Simulation summary

Compound, System, Functional, Remark, Result
a 3-layer stack of GaS in AbbA CaaC AbbA stacking, "sites lettered from the bottom, anions in capitals", rev-vdW-DF2, not checked against measurements, lattice constant (fixed at the lone layer's) 3.600 Å; interlayer binding energy (per interface) 15.86 meV/Å²; electrostatic potential step (vacuum above minus below) 0.0 mV; out-of-plane 2D polarization (positive upward) 0.000 pC/m
5-layer stack of WSe2 in AbA BcB CaC AcA BaB stacking, "sites lettered from the bottom, anions in capitals", rev-vdW-DF2, not checked against measurements, lattice constant (fixed at the lone layer's) 3.299 Å; interlayer binding energy (per interface) 22.64 meV/Å²; electrostatic potential step (vacuum above minus below) -53.3 mV; out-of-plane 2D polarization (positive upward) -0.472 pC/m
bilayer of WSSe (S-W-Se from the bottom) on WSe2 sliding from AbA BaB to AbA CbC stacking, "sites lettered from the bottom, anions in capitals, strained to a common lattice", rev-vdW-DF2, not checked against measurements, lattice constant 3.265 Å; change in the electrostatic potential step (vacuum above minus below) -14.7 mV; switchable 2D polarization (half the magnitude of the change in the vertical dipole per area) 0.065 pC/m
3-layer stack of MoSi2N4 in AbBcBbA BcCaCcB CbBaBbC stacking, "sites lettered from the bottom, anions in capitals", LDA, not checked against measurements, lattice constant (fixed at the lone layer's) 2.878 Å; electrostatic potential step (vacuum above minus below) 135.2 mV; out-of-plane 2D polarization (positive upward) 1.197 pC/m
"a stack of MoS2, WS2 and WS2 (bottom to top) in AbA BaB AcA stacking", "sites lettered from the bottom, anions in capitals, strained to a common lattice", LDA, not checked against measurements, lattice constant 3.127 Å; electrostatic potential step (vacuum above minus below) -37.6 mV; out-of-plane 2D polarization (positive upward) -0.333 pC/m
3-layer stack of H-MoTe2 in AbA BcB AbA stacking, "sites lettered from the bottom, anions in capitals", LDA, not checked against measurements, lattice constant (fixed at the lone layer's) 3.465 Å; electrostatic potential step (vacuum above minus below) 0.0 mV; out-of-plane 2D polarization (positive upward) 0.000 pC/m
"stack of α-In2Se3-type Ga2Se3 (fourfold side up), α-In2Se3-type Ga2Se3 (fourfold side up) and α-In2Se3-type Ga2Se3 (fourfold side down) (bottom to top) in AcBbA BaCcB CaAbC stacking", "sites lettered from the bottom, anions in capitals", LDA, not checked against measurements, lattice constant (fixed at the lone layer's) 3.736 Å
few-layer WS2 (N = 4) stacked as AbA–BaB–AcA–CaC, "sites lettered from the bottom, anions in capitals", optB86b-vdW, not checked against measurements, lattice constant (fixed at the lone layer's) 3.168 Å; interlayer binding energy (per interface) 25.26 meV/Å²; electrostatic potential step (vacuum above minus below) -58.0 mV; out-of-plane 2D polarization (positive upward) -0.514 pC/m
"few-layer MoSe2 (4 layers, stacking order AbA CaC AcA CbC)", "sites lettered from the bottom, anions in capitals", optB86b-vdW, not checked against measurements, lattice constant (fixed at the lone layer's) 3.291 Å; interlayer binding energy (per interface) 25.09 meV/Å²; electrostatic potential step (vacuum above minus below) 0.0 mV; out-of-plane 2D polarization (positive upward) 0.000 pC/m
antiparallel bilayer of MoSe2 on WSe2 sliding from AbA BaB to AbA CbC stacking, "sites lettered from the bottom, anions in capitals, strained to a common lattice", r²SCAN+rVV10, not checked against measurements, lattice constant 3.303 Å; biaxial strain of the WSe2 layer -0.01 %; biaxial strain of the MoSe2 layer 0.01 %; change in the electrostatic potential step (vacuum above minus below) 1.8 mV; switchable 2D polarization (half the magnitude of the change in the vertical dipole per area) 0.008 pC/m; interlayer binding energy (in AbA BaB stacking) 21.78 meV/Å²
4-layer stack of InSe in AbbA BaaB AccA CaaC stacking, "sites lettered from the bottom, anions in capitals", optB86b-vdW, not checked against measurements, lattice constant (fixed at the lone layer's) 4.022 Å; interlayer binding energy (per interface) 18.61 meV/Å²; electrostatic potential step (vacuum above minus below) -7.1 mV; out-of-plane 2D polarization (positive upward) -0.063 pC/m
AcBbA BcCaB → AcBbA CaAbC sliding pathway of bilayer α-In2Se3 with its four-coordinate sides face to face, "at +4% biaxial strain, sites lettered from the bottom, anions in capitals", optB86b-vdW, not checked against measurements, lattice constant (fixed at the lone layer's with this strain) 4.209 Å; change in the electrostatic potential step (vacuum above minus below) -38.8 mV; switchable 2D polarization (half the magnitude of the change in the vertical dipole per area) 0.172 pC/m; 2D elastic constant C11 of one layer 49.6 N/m; 2D elastic constant C12 of one layer 18.8 N/m
4-layer stack of BN in Ab Ca Ac Cb stacking, "sites lettered from the bottom, anions in capitals", optB86b-vdW, not checked against measurements, lattice constant (fixed at the lone layer's) 2.510 Å; interlayer binding energy (per interface) 25.30 meV/Å²; electrostatic potential step (vacuum above minus below) 0.0 mV; out-of-plane 2D polarization (positive upward) 0.000 pC/m
a 5-layer stack of MoS2 in AbA BcB CbC AcA CaC stacking, "sites lettered from the bottom, anions in capitals", rev-vdW-DF2, not checked against measurements, lattice constant (fixed at the lone layer's) 3.163 Å; interlayer binding energy (per interface) 22.72 meV/Å²; electrostatic potential step (vacuum above minus below) 0.0 mV; out-of-plane 2D polarization (positive upward) 0.000 pC/m
a parallel bilayer of GaS on H-MoTe2 sliding from AbA BccB to AbA CaaC stacking, "sites lettered from the bottom, anions in capitals, strained to a common lattice", rev-vdW-DF2, not checked against measurements, lattice constant 3.561 Å; change in the electrostatic potential step (vacuum above minus below) 65.1 mV; switchable 2D polarization (half the magnitude of the change in the vertical dipole per area) 0.288 pC/m
antiparallel BL PtS2 in the AbC AcB → AbC BaC sliding transition, "under a vertical pressure of 1 GPa, sites lettered from the bottom, anions in capitals", LDA, not checked against measurements, lattice constant (fixed at the lone layer's) 3.519 Å; change in the electrostatic potential step (vacuum above minus below) -311.3 mV; switchable 2D polarization (half the magnitude of the change in the vertical dipole per area) 1.378 pC/m; sliding barrier 39.34 meV per unit cell; sliding barrier per area 3.669 meV/Å²; peak interlayer shear stress 916 MPa